Calculated properties

With PBEsol, we obtain for Pd5PbAs (P4/mmm) a net magnetization of 0.00 μB per atom. With r2SCAN+rVV10, we obtain for K2Ag2HfTe4 (potassium silver hafnium telluride) (C222) a net magnetization of 0.00 μB per atom. Calculations on AlCrO6Sb (P-421m) with r2SCAN (remark: the magnetic order is undecided) yield a net magnetization of 0.22 μB per atom. Calculations on 2H-CuO2Y (P63/mmc) with r2SCAN+U+rVV10 yield a net magnetization of 0.00 μB per atom. With r2SCAN, we obtain for the Rh-Zn compound RhZn7 (Fm-3m) a net magnetization of 0.00 μB per atom. Calculations on YBiTe3 (yttrium bismuth telluride) (R3m) with r2SCAN+rVV10 yield a net magnetization of 0.00 μB per atom. Calculations on HfO2 (P42/nmc) with r2SCAN yield a net magnetization of 0.00 μB per atom. Calculations on Y3RuO7 (Amm2) with r2SCAN yield a net magnetization of 0.00 μB per atom.